{"compound": "Al", "space_group": "Fm-3m", "system": "F trapped at a vacancy, F next to 3 Al", "method": "r2SCAN", "shortest F-Al distance [Å]": 1.95, "distance of F from the nearest ideal Al site (a vacated one) [Å]": 1.55}
{"compound": "Ni3Al", "space_group": "Pm-3m", "system": "F bound to the Ni vacancy, F adjacent to 1 Al and 2 Ni", "method": "r2SCAN", "remark": "run without spin, though r2SCAN would give the crystal moments", "shortest F-Al distance [Å]": 1.86, "shortest F-Ni distance [Å]": 2.11, "distance of F from the nearest ideal Ni site (a vacated one) [Å]": 0.78}